- YRhH6 (R-3m), -1% uniaxial strain along [0001]: HSE06 ⟨ε⊥⟩ 0.211 %
- BaBiBrCa (R-3m), uniaxial strain ∥ [1-100]: -4.5%: r²SCAN ⟨ε⊥⟩ 1.683 %
- O10Sr4Zr3 (I4/mmm), uniaxial strain ∥ [110]: +1%: r²SCAN ⟨ε⊥⟩ -0.276 %
- SeV3 (I-42m), uniaxial strain ∥ [001]: +4.5%: r²SCAN ⟨ε⊥⟩ -1.471 %